intermetallic CaAu5 (P6/mmm, no. 191) | PET-OMat-S (machine-learned potential) | elastic modulus C44: 13.07 GPa | Poisson's ratio (Voigt–Reuss–Hill average): 0.402 | polycrystalline longitudinal sound velocity: 2.978 km/s | polycrystalline transverse sound velocity: 1.204 km/s | Debye temperature from elastic wave velocities: 146.6 K
Li3NbSeTe3 (R3m, no. 160) | MACE-MPA-0+D3(BJ) (machine-learned potential) | elastic modulus C44: 10.35 GPa | Poisson's ratio (Voigt–Reuss–Hill average): 0.306 | polycrystalline longitudinal sound velocity: 2.519 km/s | polycrystalline transverse sound velocity: 1.333 km/s | Debye temperature from elastic wave velocities: 140.2 K